Computed values

Compound & Case & Theory & Remark & Gibbs free energy change on adsorption (harmonic) at 200 °C and 10 Pa [eV] & Gibbs free energy change on adsorption (harmonic) at 300 °C and 10 Pa [eV] & Gibbs free energy change on adsorption (harmonic) at 400 °C and 10 Pa [eV] \\
\hline
CH2CCH2(ads) on Co(0001) & - & rev-vdW-DF2 & this method missed its lab check on binding energies; the program warned about an electronic state & -0.54 & -0.28 & -0.02 \\
NH3(ads) on Mo(111) & - & optB88-vdW//rev-vdW-DF2 & the same calculation in rev-vdW-DF2 missed its lab check on binding energies & 0.00 & 0.21 & 0.42 \\
Al(N(CH3)2)2Br adsorbed on Al-terminated γ-TiAl(110) & - & optB88-vdW//rev-vdW-DF2 & the same calculation in rev-vdW-DF2 missed its lab check on binding energies & -1.31 & -0.99 & -0.67 \\
HN(CH3)2* on Al/Rh-terminated RhAl(110) & - & rev-vdW-DF2 & this method missed its lab check on binding energies & 0.18 & 0.43 & 0.67 \\
AlH2(CH2CHCH2)* on Al/Ni-terminated NiAl(110) & - & optB88-vdW//rev-vdW-DF2 & the same calculation in rev-vdW-DF2 missed its lab check on binding energies & -0.72 & -0.44 & -0.17 \\
CH2NH adsorbed on N/Ti-terminated TiN(100) & - & RPBE//rev-vdW-DF2 & the same calculation in rev-vdW-DF2 missed its lab check on binding energies & 0.74 & 0.98 & 1.21 \\
CH3C(O)CHCCH2 adsorbed on Al/Ir-terminated IrAl(110) & - & rev-vdW-DF2 & this method missed its lab check on binding energies & -1.22 & -0.91 & -0.60 \\
Ni(dmap)2 adsorbed on Ni/Si-terminated NiSi(111) & dmap: 1-dimethylamino-2-propoxide & r2SCAN+rVV10//rev-vdW-DF2 & the same calculation in rev-vdW-DF2 missed its lab check on binding energies; some starts fell apart, so it may be short-lived & -1.56 & -1.27 & -0.98 \\
cyclo[CH2CH2CH2CH2CH2CH2CH2CH2] on the Al termination of θ-CuAl2(001) & - & r2SCAN+rVV10//rev-vdW-DF2 & the same calculation in rev-vdW-DF2 missed its lab check on binding energies & 0.68 & 0.93 & 1.17 \\
CH3CH(CH3)NCCH2 adsorbed on Si-terminated CoSi2(111) & - & r2SCAN+rVV10//rev-vdW-DF2 & the same calculation in rev-vdW-DF2 missed its lab check on binding energies & -1.31 & -1.00 & -0.70 \\
SiH2F2 adsorbate on NbSi2(10-12), Si-terminated & - & rev-vdW-DF2 & this method missed its lab check on binding energies; some starts fell apart, so it may be short-lived & 0.40 & 0.66 & 0.91 \\
C2H6 adsorbed on the Si-terminated C54 TiSi2(111) surface & - & optB88-vdW//rev-vdW-DF2 & the same calculation in rev-vdW-DF2 missed its lab check on binding energies & 0.67 & 0.85 & 1.03 \\
RuF4(ads) on Ru(0001) & - & r2SCAN+rVV10//rev-vdW-DF2 & the same calculation in rev-vdW-DF2 missed its lab check on binding energies; some starts fell apart, so it may be short-lived & -2.85 & -2.56 & -2.28 \\
CpH* on Pt(111) & - & RPBE//rev-vdW-DF2 & the same calculation in rev-vdW-DF2 missed its lab check on binding energies & 0.58 & 0.87 & 1.16 \\
AlBr2Cl adsorbate on Al3Ta(110), Al-terminated & - & optB88-vdW//rev-vdW-DF2 & the same calculation in rev-vdW-DF2 missed its lab check on binding energies & -1.03 & -0.76 & -0.50 \\
CH3C(CH2)CH3* on Al/Sc-terminated Al3Sc(111) & - & optB88-vdW//rev-vdW-DF2 & the same calculation in rev-vdW-DF2 missed its lab check on binding energies & 0.49 & 0.72 & 0.95 \\
CH2NH on Si-terminated tetragonal WSi2(112) & - & rev-vdW-DF2 & this method missed its lab check on binding energies & -0.51 & -0.24 & 0.02 \\
BF3(ads) on Rh(211) & - & r2SCAN+rVV10//rev-vdW-DF2 & the same calculation in rev-vdW-DF2 missed its lab check on binding energies; the slab's lower magnetic state isn't used & 0.64 & 0.84 & 1.04 \\
SiCl2(ads) on TiSi(210) (Si-term., b < c < a) & - & optB88-vdW//rev-vdW-DF2 & the same calculation in rev-vdW-DF2 missed its lab check on binding energies & -1.10 & -0.84 & -0.58 \\
CH3NCH2* on Al/Co-terminated CoAl(110) & - & rev-vdW-DF2 & this method missed its lab check on binding energies & -0.66 & -0.38 & -0.10 \\
SiF2 adsorbate on Mo5Si3(110), Si-terminated & - & optB88-vdW//rev-vdW-DF2 & the same calculation in rev-vdW-DF2 missed its lab check on binding energies & -0.92 & -0.67 & -0.42 \\
SiCl2(CH3)2(ads) on Ni(111) & - & r2SCAN+rVV10//rev-vdW-DF2 & the same calculation in rev-vdW-DF2 missed its lab check on binding energies & 0.54 & 0.78 & 1.01 \\
SiClF3 adsorbate on Mo3Si(110), Si-terminated & - & rev-vdW-DF2 & this method missed its lab check on binding energies & 0.88 & 1.11 & 1.33 \\
SiI4 adsorbed on Si-terminated hexagonal MoSi2(10-11) & - & r2SCAN+rVV10//rev-vdW-DF2 & the same calculation in rev-vdW-DF2 missed its lab check on binding energies & 0.59 & 0.86 & 1.12 \\